Calculated properties

| Crystal | Symmetry | System | Functional | Remark | Formation energy [eV] |
|---|---|---|---|---|---|
| K$_2$VBr$_6$ | Fm$\bar{3}$m | neutral vanadium vacancy, 36-atom cell, from the pure elements | DFT-r2SCAN | doubtful | 7.85 |
| LaAg$_3$Zn$_2$ | P6/mmm | neutral antisite lanthanum on the silver sublattice, 36-atom cell, from the pure elements | DFT-PBEsol | - | 0.77 |
| Si3CGe2 | P3m1 | neutral Ge vacancy (site 1 of 2), 24-atom cell, from the pure elements | PET-MAD-S 1.6 (machine-learned potential) | - | 2.43 |
| YTi$_2$Fe$_9$ | R$\bar{3}$m | neutral iron vacancy (10-fold site), 36-atom cell, from the pure elements | DFT-r2SCAN | doubtful: a label or description may not fit the structure that was computed | 2.51 |
| In$_6$GaAlN$_8$ | P3m1 | neutral nitrogen self-interstitial, 32-atom cell, from the pure elements | DFT-r2SCAN | - | 3.72 |
| Au8CuSn2 | Immm | neutral C interstitial, 33-atom cell, from the pure elements | DFT-HSE06 | doubtful: it includes the strain energy of another functional's geometry | 3.91 |
| Au$_5$Ag$_4$Zn$_4$ | P$\bar{1}$ | neutral gold vacancy (next to 8 Au and 4 Zn), 26-atom cell, from the pure elements | DFT-PBEsol | - | 0.65 |
| W$_3$Mo$_5$ | Im$\bar{3}$m | neutral interstitial carbon, 32-atom cell, W-rich | optB88-vdW | doubtful: it includes the strain energy of another functional's geometry | 1.90 |
| MgCdZn4O6 | P3 | neutral Cd interstitial, 36-atom cell, from the pure elements | AM05 | doubtful: it includes the strain energy of another functional's geometry | 3.99 |
| InAl$_3$P$_2$As$_2$ | P1 | neutral aluminum vacancy (site 1 of 3), 32-atom cell, from the pure elements | DFT-r2SCAN | doubtful | 4.00 |
| Ti$_3$NbC$_2$N$_2$ | Cmmm | neutral carbon vacancy, 32-atom cell, from the pure elements | DFT-HSE06 | doubtful: it includes the strain energy of another functional's geometry | 0.61 |
| Ba$_2$ZnN$_2$ | I4/mmm | neutral interstitial lithium, 25-atom cell, from the pure elements | DFT-PBEsol | - | 0.50 |
| In$_3$GaP$_3$Sb | Amm2 | neutral phosphorus vacancy (next to 1 Ga and 3 In), 32-atom cell, from the pure elements | DFT-PBEsol | - | 2.33 |
| Co$_6$Hf$_2$ZrSi$_6$ | C2/m | neutral antisite zirconium on the hafnium sublattice, 30-atom cell, from the pure elements | DFT-HSE06 | doubtful: it includes the strain energy of another functional's geometry | -0.30 |
| SrLa$_3$Al$_8$ | Cm | neutral lanthanum vacancy (next to 12 Al, 1 La and 3 Sr), 36-atom cell, from the pure elements | PET-MAD-S 1.6 (machine-learned potential) | - | 2.26 |
| Ba2Ga7Sn | P-4m2 | neutral Ga vacancy (site 3 of 5), 30-atom cell, from the pure elements | DFT-PBEsol | - | 0.73 |